formula  symmetry  system  theory  remark  result
Hf3Se2  I4/mmm  +1.5% uniaxial strain along [110]  HSE06+D3(BJ)  -  calculated E_g 0.00 eV
monoclinic LiCdInSe3  Cm  -  PBEsol  -  transverse acoustic velocity v_T in polycrystalline form 1.659 km/s; Debye temperature from elastic constants 185.9 K
Cu3Au-type TiIr3  -  biaxially strained by +2% in the (111) plane  PBEsol  without LO-TO splitting  maximum zone-center phonon frequency (no LO-TO splitting) 219 cm^-1
orthorhombic Ti3MoSi2  Fmm2  -  r2SCAN+SOC  -  average volume per atom 15.0 Å3/atom